Computed values

compound & space group & functional & magnetic moment [μB per atom] \\
\hline
AuTiP & #139 & r2SCAN+rVV10 & 0.0 \\
Mo2ZrN4 & #71 & r2SCAN meta-GGA & 0.0 \\
SnGeC & #2 & r2SCAN meta-GGA & 0.0 \\
β-MoB2 & - & r2SCAN meta-GGA & 0.0 \\
Ni3CoO4 & I4/mmm & HSE06 hybrid DFT & 0.0 \\
Hf2GeN4 & #62 & r2SCAN meta-GGA & 0.0 \\
Sr2AsI & #166 & r2SCAN meta-GGA & 0.0 \\
Ni3Co3C & #157 & DFT (PBEsol) & 0.6 \\